Calculated properties

According to r²SCAN+rVV10, the reaction O-H* + Mo(C6H6)2 → O-Mo(C6H6)(C6H6·H)* on model SiOCH: methylated a-SiO$_{2}$, 2.8 Si-CH$_{3}$ nm⁻², 1.4 OH nm⁻² (1.45 nm² cell) (remark: this method missed its lab check on barriers; a lower path may exist; a structure isn't fully relaxed; one patch of a glass that a learned potential made; the slab may have a lower form) has a ΔE‡ relative to the separated reactants of 0.71 eV. According to DLPNO-CCSD(T)/CBS//B3LYP-D4 plus ωB97M-V/SMD solvation, the aqueous-phase scission of the Si-O linkage by OH⁻ in the Si(CH$_{3}$)(OH)$_{2}$-OSiH$_{3}$ cluster representing an organosilicate low-κ dielectric (3 further explicit waters, etchant at 1 mol/L, associative path) (remark: this method missed its lab check) has a Gibbs free energy of the reactant complex relative to the separated reactants at 25 °C of -13.7 kJ mol⁻¹, a Gibbs energy of activation Δ‡G for TS1 measured from the isolated reactants (formation of the Si-O bond, 25 °C) of 52.9 kJ mol⁻¹, a free energy of the adduct intermediate relative to the isolated reactants at 25 °C of 27.4 kJ mol⁻¹, a Gibbs free energy of TS2 (Si–O bond cleavage) relative to the separated reactants at 25 °C of 39.5 kJ mol⁻¹ and a relative Gibbs energy of the post-reaction complex (25 °C, separated reactants as zero) of -10.9 kJ mol⁻¹. At the r²SCAN with half a core hole level, an O atom (neighbours Ga at 1.86 Å (which has 4 O), Zn at 1.98 Å (5 O), Ga at 2.09 Å (6 O), In at 2.39 Å (3 O); 3.49 Å from the defect) at an O vacancy (charge 0; the missing O was bonded to 1 In, 1 Ga and 2 Zn; nearest metals In at 1.5 Å, Ga at 1.8 Å, Zn at 2.2 Å, Zn at 2.7 Å and Ga at 3.5 Å) in amorphous InGaZnO4 (cooled at 3 K/ps) (1 eV broadening, energy scale calibrated to ZnO's measured peak) (remark: not checked against measurements; a learned potential made the glass; includes a lasting rearrangement of the glass) shows an O K-edge XAS peak cross-section (1st of 2 peaks) of 1.28 Mb and an O K-edge XAS peak cross-section (peak 2 of 2) of 0.93 Mb. According to harmonic transition-state theory on r²SCAN+rVV10//rev-vdW-DF2, *CHOH → *COH + *H over Ru(10$\bar{1}$5) (remark: the same calculation in rev-vdW-DF2 missed its lab check on barriers) has a log10 k$_{fwd}$ (s⁻¹) at 200 °C of 10.6, a log10 k$_{fwd}$ (s⁻¹) at 300 °C of 11.1, a log10 k$_{fwd}$ (s⁻¹) at 400 °C of 11.4 and a common logarithm of the rate constant of the back reaction in s⁻¹ per site, at 300 °C and unit coverages of 4.1. At the RPBE ΔSCF on r²SCAN+rVV10 geometries level, an O atom (bonded to Ru, and to 2 Ti of the surface) of intact adsorbed RuO4 on fully oxygen-covered TiN(111), with the O adatoms extending the N sublattice and a third of them carrying H (coverage 1.08 per nm²) (remark: not checked against measurements; an idealized termination; partly dissociated, with a bond stretched by over 18%; a bond of the surface opens) shows an O 1s CLS vs. Ru-bonded O in gas-phase RuO$_{4}$ (WF of the adsorbate-free surface added) of -5.64 eV. According to r²SCAN with HSE06 band edges + a polaron self-interaction correction, Be$_{\mathrm{B}}$ in Al$_{7}$BN$_{8}$ (Cm) (an ordered alloy) (remark: the host's gap may be too narrow; this method missed its lab check) has an E(0/-) - E$_{VBM}$ of 1.06 eV and an E$_{CBM}$ - E(0/-) of 4.02 eV. At the r²SCAN + SOC level, Rb$_{3}$Au$_{7}$ (Cmmm) (r2SCAN structure, axes a < c < b) shows a ballistic conductance per unit area across the (111) plane of 0.203 ×10¹⁵ S/m². At the r²SCAN level, Tl on Si's site at the single Shockley stacking fault (4,2) on (0001) in SiC (P63mc) (6H polytype, Zhdanov numbers counted towards the Si face, charge -1) (remark: not checked against measurements) shows a dopant segregation energy at the site closest to the fault plane, taken from the side of the polar fault with the lower dopant energy, negative values meaning segregation is favored of 0.018 eV and a dopant segregation energy at the most favorable site near the fault, taken from the side of the polar fault with the lower dopant energy, negative values meaning segregation is favored of -0.044 eV. According to LDA, rutile TiO2 ((100) film clamped to the lattice of IrO2, space group Pnn2, the ideal rutile cell's axes) (remark: the same calculation in r2SCAN+rVV10 missed its lab check; the cell is polar, so this may be a frozen ferroelectric's response; r2SCAN+rVV10 missed a lab check of how strain shifts anatase's soft mode; undoped rutile TiO2 comes out much too soft) has a soft-mode frequency ω$_{s}$ in the a direction of 173 cm^-1, a polar soft-mode frequency ω$_{SM}$ along b of 176 cm^-1, a frequency of the soft mode polarized along c of 256 cm^-1, a relative contribution of the soft mode to the lattice dielectric constant along a of 0.81, a fractional soft-mode contribution to ε$_{ion}$ along b of 0.80 and a proportion of the ionic dielectric response along c arising from the soft phonon of 0.94. At the r²SCAN+rVV10 with HSE06 band edges level, Mo$_{\mathrm{i}}$ in 1T-HfS$_{2}$ (P$\bar{3}$m1) (in the growth that favours it most, with chemical potentials relative to the elements of 0 eV for Mo) (remark: a lower state may be missing; not checked against measurements) shows a ΔE$_{f}$(q = +3) with the Fermi energy at the VBM of -2.82 eV, a ΔE$_{f}$(q = +2) with the Fermi energy at the VBM of -2.01 eV and a ΔH$_{f}$ (E$_{F}$ = E$_{VBM}$ + E$_{g}$/2) of -0.16 eV. According to transition-state theory on rev-vdW-DF2//r²SCAN+rVV10, the reaction C3H7Cl2Si* + H* → C3H8 + Cl2Si* at a full inhibitor layer of trichloro(propyl)silane (bound by Si(nPr)Cl3 + H* → SiC3H7Cl2* + HCl; 2.7 per nm²) on amorphous Al$_{2}$O$_{3}$ with 7.2 OH/nm² (1.11 nm² cell) (remark: r2SCAN+rVV10 missed its lab check on layers' densities and losses; a lower path may exist; one patch of a glass that a learned potential made; the loss may only thin the layer; the saddle may be that of another motion; the slab has a lower form; with estimated vibrations) has a log10 of net reaction events per site per second at 150 °C, disregarding competing reactions of -13.8, a log10 of net reaction events per site per second at 250 °C, disregarding competing reactions of -8.8, a log10 of net reaction events per site per second at 350 °C, disregarding competing reactions of -5.4 and a log10 of net reaction events per site per second at 450 °C, disregarding competing reactions of -2.9. At the optB88-vdW//r²SCAN+rVV10 level, the reaction O-H* + Mo(NMe2)4 → O-Mo(NMe2)3* + HNMe2 (Mo(NMe2)4 = tetrakis(dimethylamido)molybdenum) on amorphous TiO2 with 4.1 OH per nm² (1.46 nm² cell) (remark: not checked against measurements; one patch of a glass that a learned potential made) shows a ΔE$_{r}$ for forming the adsorbed products from the non-interacting reactants of -2.82 eV, an overall reaction energy, separated reactants to separated products of -1.84 eV and a desorption energy of the gaseous by-product of 0.98 eV. At the r²SCAN+rVV10 level, the ligand transfer F* + HCl → Cl* + HF, which hands Cl to a top La atom (originally bonded to 9 F) on LaF3(0001) (1.33 nm² cell) shows a TS Bader partial charge on the reacting F atom of -0.77 e, a TS Bader partial charge on the reacting H atom of 0.63 e and a TS Bader partial charge on the reacting Cl atom of -0.68 e. At the r²SCAN-D4//PBE0-D3(BJ) level, the gas-phase reaction InCp3 + H2O → InCp2(OH) + CpH (remark: not checked against measurements; the saddle lies below the separated products; the barrier from the reactants' complex may be much higher) shows a ΔH‡ (298 K), one step, relative to separated reactants of -0.8 kJ mol⁻¹. At the scalar-relativistic Hartree-Fock level, a two-atom system of uncharged Ag and Hg in free space (lowest electronic state found, relative to the separate atoms) (remark: not checked against measurements) shows an interaction energy at a separation of 2.6 Å of 0.366 eV. According to PBEsol on rescaled r²SCAN geometries, decohesion at a (111) layer of indium atoms substituting for copper in Cu (Fm$\bar{3}$m) (4.52 In per nm² or 1 per 4 primitive cells of the plane, neutral cell, cut between atomic planes 2.06 Å apart) (remark: the same calculation in r2SCAN missed its lab check) has an E$_{seg}$ per In atom (bulk → relaxed cleavage surface, negative values weaken cohesion) of -1.28 eV and a relative change in relaxed work of separation with respect to the pure crystal of -28.3 %. According to r²SCAN+rVV10//rev-vdW-DF2, H$_{2}$ adsorbed on Mo(110) with an Cl precoverage of 8.9 nm⁻² (1.12 nm² cell) (remark: the same calculation in rev-vdW-DF2 missed its lab check on clean surfaces; it may split as it lands; it binds differently on the clean surface) has a change in E$_{ads}$ with respect to the pristine surface (positive = less strongly bound) of 0.44 eV. According to r²SCAN ΔSCF on r²SCAN+rVV10 geometries, a Si atom (in ClHSi; bonded to H and Cl, and to 2 N of the surface) of the adsorbed product of the step N-H* + N-SiHCl2* → (N)2SiHCl* + HCl (earlier: SiHCl3 binds at N-H and loses Cl as HCl) on Si$_{3}$N$_{4}$(0001) (β phase, NH$_{2}$: 6.0 nm⁻², NH: 6.0 nm⁻²) (coverage 0.67 per nm²) (remark: not checked against measurements; the product may have lower forms) has a Si 2p3/2 core-level binding energy shift ΔE$_{B}$ referenced to Si coordinated by H and 3 Cl in the free SiHCl$_{3}$ molecule of -4.08 eV, an initial-state part of the Si 2p3/2 shift (relative to Si bonded to H and 3 Cl in gaseous SiHCl3) of -2.75 eV and a final-state (screening) part of the Si 2p3/2 shift (relative to Si bonded to H and 3 Cl in gaseous SiHCl3) of -1.33 eV. At the LDA on r²SCAN+rVV10 geometries level, a free-standing (100) slab of polar orthorhombic (Pca21) HfO$_{2}$ with 6 cation layers (polar axis c, 1×2 cell, bare, doped with 2 Al for Hf and 1 O vacancy per 51 Å² cell, dopants in the second cation layer) (remark: the same calculation in r2SCAN+rVV10 missed its lab check; the doped film is only metastable; the doped film is only metastable with the dopants in the middle) shows a solute segregation energy E$_{segr}$ from the film's mid-thickness (negative for favourable segregation) of -0.483 eV per Al. According to ωB97M-V/SMD//B3LYP-D4, the intermediate in the aqueous cleavage of the Si-H bond of SiH(SiH3)2-H (a cluster model of silicon) by NH3 (3 further explicit waters, etchant at 1 mol/L, direct path with no adduct; at this point: with the bond broken and a new group on the center) has a partial charge on the central Si from IAO population analysis of 0.53 e, a net atomic charge of the leaving H from IAO population analysis of -0.51 e and a Si-N WBO (newly formed bond) of 0.70. According to RPBE on PBEsol geometries, W on an interstitial site at the 90° (edge) 1/2⟨111⟩ dislocation in W (Im$\bar{3}$m) (Burgers vector 1/2⟨111⟩, line along ⟨112⟩, glide plane (110), one defect per 7.7 Å of line) (remark: the same calculation in r2SCAN missed its lab check; may not be converged with the cell's size) has a dislocation binding energy E$_{b}$ (E$_{b}$ > 0 means attraction) of 8.85 eV. According to HSE06, Na$_{\mathrm{Ga}}$ in GaN (charge 0, spin 1, about Cs symmetry, nucleus: Ga with 4 N at 1.93 to 1.96 Å, 1.96 Å from the atom with the most spin, mean of 2 alike) (remark: the isotropic part lacks core polarization) has a ⁶⁹Ga principal hyperfine coupling constant (smallest in magnitude) of -43.8 MHz, an intermediate-magnitude principal value of the ⁶⁹Ga hyperfine tensor of -46.7 MHz and a ⁶⁹Ga A-tensor eigenvalue of largest magnitude of -48.4 MHz. According to r²SCAN, He$_{\mathrm{i}}$ diffusion in rock-salt TiC (path: the lowest for long-range travel) (remark: not checked against measurements) has a lowest eigenvalue of the saddle-point elastic dipole tensor relative to the orientation-averaged ground state (positive for lattice expansion) of -7.3 eV, an intermediate principal value of the saddle-point elastic dipole tensor relative to the orientation-averaged ground state (positive = expansive) of 6.6 eV and a ΔP$_{max}$, largest principal elastic dipole of the transition state after subtracting the orientation-averaged ground-state dipole (positive for dilatation of the crystal) of 6.8 eV. At the LDA level, a Janus MoSSe homobilayer with atomic sequence Se-Mo-S-S-Mo-Se and stacking sequence AbA BcB from bottom to top (sites lettered from the bottom, anions in capitals, doped by two symmetric gates, carriers at 300 K, atoms held fixed, steps are vacuum above minus below, each extrapolated to the plane midway between the outermost atoms) (remark: the same calculation in r2SCAN+rVV10 missed its lab check) shows an electrostatic potential difference across the stack at a hole concentration of 3×10¹³ cm⁻² of -90.7 mV, an electrostatic potential difference across the stack at a hole concentration of 1×10¹³ cm⁻² of -97.6 mV, an electrostatic potential difference across the stack at a hole concentration of 0.3×10¹³ cm⁻² of -100.1 mV, a potential step at zero carrier density of -101.2 mV, a Δφ (0.3×10¹³ electrons/cm²) of -93.9 mV and a Δφ (1×10¹³ electrons/cm²) of -79.2 mV. According to HSE06 on r²SCAN geometries, a Ga atom (bonded to 4 O; 3.54 Å from the defect) at an O vacancy holding two H (charge +2; as one H on metal and a hydroxyl; the missing O was bonded to 3 Ga; nearest metals Ga at 1.8 Å, Ga at 1.9 Å, Ga at 2.4 Å, Ga at 3.1 Å and Ga at 3.5 Å) in Ga$_{2}$O$_{3}$ with an amorphous structure (remark: such values missed their lab check; a learned potential made the glass) has a NQCC C_Q for Ga-71 of 34.7 MHz. According to HSE06 on r²SCAN+rVV10 geometries, (Y, F)-codoped TiO$_{2}$ in the α-PbO$_{2}$ structure (2 Y_Ti + 2 F_O in 8 f.u.) (lowest arrangement found, stress-free) (remark: the same calculation in r2SCAN+rVV10 missed its lab check; the rutile cell is partly reconstructed; the α-PbO2-type cell is partly reconstructed; these methods wrongly put other TiO2 phases below rutile; the α-PbO2-type cell's phonons weren't tested) has a ΔE$_{tot}$ w.r.t. the rutile-type phase of -162.7 meV per formula unit. According to LDA on r²SCAN geometries, the intrinsic stacking fault (ISF) on (111) in Au (Fm$\bar{3}$m) (under 3% tensile strain along the plane's normal, counting the work against that constant stress) (remark: not checked against measurements) has a fault energy per unit area of 16.5 mJ/m². According to HSE06, the Li$_{\mathrm{Al}}$–B$_{\mathrm{Al}}$ complex in AlN (in its lowest form at each charge) (remark: not checked against measurements) has a P$_{min}$ (q = -1, E$_{F}$ at VBM), lowest principal value of the elastic dipole tensor P$_{ij}$ (P > 0 for expansion) of -14.5 eV, a middle eigenvalue of the elastic dipole tensor, charge state -1, E$_{F}$ at the valence band maximum (positive for lattice expansion) of -5.7 eV and a P$_{max}$(q = -1, E$_{F}$ = E$_{VBM}$), largest eigenvalue of the elastic dipole tensor (positive = expansion) of -2.2 eV. According to r²SCAN + T-matrix and Boltzmann transport, C on Ga's site in zinc-blende GaAs (F-43m) (charge +1, no free-carrier scattering, 1e20 defects/cm³) (remark: this method missed its lab check on dopants that give free carriers) has an average inverse relaxation time for phonon-defect scattering at 0.5 THz (mass term only) of 0.0073 ns⁻¹, an average inverse relaxation time for phonon-defect scattering at 1 THz (mass term only) of 0.13 ns⁻¹, an average inverse relaxation time for phonon-defect scattering at 1.5 THz (mass term only) of 0.79 ns⁻¹, an average inverse relaxation time for phonon-defect scattering at 2 THz (mass term only) of 4.4 ns⁻¹, an average inverse relaxation time for phonon-defect scattering at 3 THz (mass term only) of 35 ns⁻¹ and an average inverse relaxation time for phonon-defect scattering at 4 THz (mass term only) of 10 ns⁻¹. According to r²SCAN+rVV10//rev-vdW-DF2, CH$_{3}$C(CH$_{3}$)O(ads) on Ni(111) (remark: the same calculation in rev-vdW-DF2 missed its lab check on binding energies) has a Gibbs adsorption energy within the harmonic approximation at 200 °C and 10 Pa of 0.28 eV, a Gibbs adsorption energy within the harmonic approximation at 300 °C and 10 Pa of 0.57 eV and a Gibbs adsorption energy within the harmonic approximation at 400 °C and 10 Pa of 0.85 eV. At the r²SCAN+rVV10//rev-vdW-DF2 level, Co(0001) with an adlayer of P atoms (0.85 nm² cell) (remark: not checked against measurements; its magnetic state may differ from rev-vdW-DF2's) shows an integral formation energy per adsorbate at 4.7 nm⁻², PH$_{3}$(g)/H$_{2}$(g) references of -1.19 eV, an integral formation energy per adsorbate at 7.1 nm⁻², PH$_{3}$(g)/H$_{2}$(g) references of -1.23 eV, an integral formation energy per adsorbate at 9.4 nm⁻², PH$_{3}$(g)/H$_{2}$(g) references of -1.16 eV, an integral formation energy per adsorbate at 10.6 nm⁻², PH$_{3}$(g)/H$_{2}$(g) references of -1.11 eV, an integral formation energy per adsorbate at 11.8 nm⁻², PH$_{3}$(g)/H$_{2}$(g) references of -1.08 eV and an integral formation energy per adsorbate at 14.1 nm⁻², PH$_{3}$(g)/H$_{2}$(g) references of -0.93 eV. According to HSE06 (relaxed in HSE06), oxygen vacancy (V_O) in amorphous indium zinc oxide with In:Zn = 1:1 (remark: a learned potential made the glass; not checked against measurements; the RPA puts such levels lower in energy; some of its traps are shallow in r2SCAN, and may ionise in a larger cell) has a sample-to-sample standard deviation of the +2/0 charge-state transition level, between the ground-state sites of each charge of 0.12 eV.